BEEF-vdW, on RPBE's structures gives a (101)-oriented surface of L10 MnGa (P4/mmm) a BEEF-vdW oxygen adsorption energy E_ads of -0.42 eV, a BEEF-vdW nitrogen adsorption energy E_ads of 0.12 eV and a ΔE_N* − ΔE_O* from BEEF-vdW of 0.53 eV.